Computed values

With DFT (r2SCAN), we obtain for Ga$_{5}$InN$_{6}$ (Cm, no. 8) (uniaxially strained by +3% along [001]) a longest N–X distance (X = first-shell neighbor) of 2.168 angstrom and an average transverse strain of -0.579 %.
With DFT (r2SCAN), we obtain for ZrTi2N3 (C2/m) (+2.4% biaxial strain in the (010) plane) a longest N–X distance (X = first-shell neighbor) of 2.371 angstrom and a strain along the (010) plane normal of -1.485 %.
With DFT (r2SCAN), we obtain for Al$_{3}$InSc$_{2}$N$_{6}$ (Cm, no. 8) (ε$_{biax}$ = -1.5% in the (001) plane) a longest N–X distance (X = first-shell neighbor) of 2.630 angstrom and a strain along the (001) plane normal of 1.537 %.
Calculations on ordered ZnSn$_{0.5}$Ge$_{0.5}$N$_{2}$ (Pc, no. 7) (uniaxially strained by -0.75% along [001]) with DFT-PBE yield a longest N–X distance (X = first-shell neighbor) of 2.124 angstrom and an average transverse strain of 0.195 %.
With DFT (r2SCAN), we obtain for Ti$_{3}$N$_{2}$O$_{3}$ (Cm, no. 8) (ε$_{biax}$ = -0.5% in the (010) plane) a longest N–X distance (X = first-shell neighbor) of 2.106 angstrom and a strain along the (010) plane normal of 0.398 %.
With DFT-PBEsol, we obtain for ordered In$_{0.25}$Ga$_{0.25}$Al$_{0.5}$N (Pm, no. 6) (ε$_{biax}$ = -2.4% in the (010) plane) a longest N–X distance (X = first-shell neighbor) of 2.130 angstrom and a strain along the (010) plane normal of 1.914 %.
Calculations on ordered Sn$_{1.5}$Ge$_{0.5}$SiN$_{4}$ (Pm, no. 6) (ε$_{biax}$ = +0.75% in the (010) plane) with DFT-PBEsol yield a longest N–X distance (X = first-shell neighbor) of 2.036 angstrom and a strain along the (010) plane normal of -0.316 %.
Calculations on ordered Si$_{1.5}$Ge$_{1.5}$N$_{4}$ (Pm, no. 6) (ε$_{biax}$ = -2.25% in the (001) plane) with DFT-PBEsol yield a longest N–X distance (X = first-shell neighbor) of 1.845 angstrom and a strain along the (001) plane normal of 1.731 %.
With rev-vdW-DF2, we obtain for AlB3N4 (Pmm2) (at 2 GPa) a longest N–X distance (X = first-shell neighbor) of 1.584 angstrom and a volume change of -5.003 %.
Calculations on La5N4Sb (C2/m) (-1.5% biaxial strain in the (010) plane) with DFT-PBEsol yield a longest N–X distance (X = first-shell neighbor) of 2.712 angstrom and a strain along the (010) plane normal of 1.219 %.
Calculations on AlB$_{3}$N$_{3}$P (Cm, no. 8) (ε$_{biax}$ = +2% in the (001) plane) with DFT-PBEsol yield a longest N–X distance (X = first-shell neighbor) of 1.600 angstrom and a strain along the (001) plane normal of -0.834 %.
Calculations on B2NP (Amm2) (at 2 GPa) with r2SCAN+D3(BJ) yield a longest N–X distance (X = first-shell neighbor) of 1.583 angstrom and a volume change of -5.728 %.
With DFT (r2SCAN), we obtain for Hf3ZrTi2N6 (P-1) (+0.8% biaxial strain in the (001) plane) a longest N–X distance (X = first-shell neighbor) of 2.272 angstrom and a strain along the (001) plane normal of -0.600 %.
Calculations on Zr$_{2}$HfN$_{3}$ (Immm, no. 71) (ε$_{biax}$ = +2% in the (100) plane) with DFT (r2SCAN) yield a longest N–X distance (X = first-shell neighbor) of 2.328 angstrom and a strain along the (100) plane normal of -1.324 %.
Calculations on ordered In$_{0.25}$Al$_{0.75}$N (Cm, no. 8) (uniaxially strained by -1.5% along [010]) with DFT (r2SCAN) yield a longest N–X distance (X = first-shell neighbor) of 2.119 angstrom and an average transverse strain of 0.369 %.
With DFT-PBE, we obtain for GeSi$_{2}$N$_{4}$ (Pm, no. 6) (ε$_{biax}$ = +1.2% in the (100) plane) a longest N–X distance (X = first-shell neighbor) of 1.859 angstrom and a strain along the (100) plane normal of -0.904 %.
With DFT-PBEsol, we obtain for ordered Ge$_{2.5}$Si$_{0.5}$N$_{4}$ (Pm, no. 6) (ε$_{biax}$ = -3.6% in the (001) plane) a longest N–X distance (X = first-shell neighbor) of 1.854 angstrom and a strain along the (001) plane normal of 2.916 %.
Calculations on ordered Hf$_{0.2}$Ti$_{0.8}$N (Immm, no. 71) (under an applied pressure of 8 GPa) with DFT-PBE yield a longest N–X distance (X = first-shell neighbor) of 2.185 angstrom and a volume change of -2.773 %.
Calculations on ordered Hf$_{1.5}$Zr$_{0.5}$N (Amm2, no. 38) (ε$_{biax}$ = +0.75% in the (100) plane) with DFT-PBE yield a longest N–X distance (X = first-shell neighbor) of 2.290 angstrom and a strain along the (100) plane normal of -0.378 %.
Calculations on VTi$_{4}$CN$_{4}$ (Immm, no. 71) (ε$_{biax}$ = -0.8% in the (001) plane) with DFT (r2SCAN) yield a longest N–X distance (X = first-shell neighbor) of 2.146 angstrom and a strain along the (001) plane normal of 0.487 %.
With DFT-PBE, we obtain for Sc3InN4 (C2/m) (+2.25% biaxial strain in the (001) plane) a longest N–X distance (X = first-shell neighbor) of 2.401 angstrom and a strain along the (001) plane normal of -1.432 %.
With DFT-PBEsol, we obtain for ordered Ge$_{0.5}$Si$_{2.5}$N$_{4}$ (Pm, no. 6) (ε$_{biax}$ = +2.25% in the (001) plane) a longest N–X distance (X = first-shell neighbor) of 1.849 angstrom and a strain along the (001) plane normal of -1.692 %.
With DFT-PBEsol, we obtain for TiCrCN (Cm, no. 8) (ε$_{biax}$ = -1.5% in the (001) plane) a longest N–X distance (X = first-shell neighbor) of 2.090 angstrom and a strain along the (001) plane normal of 0.912 %.
With DFT-PBE, we obtain for VTaN$_{2}$ (Pmm2, no. 25) a longest N–X distance (X = first-shell neighbor) of 2.182 angstrom.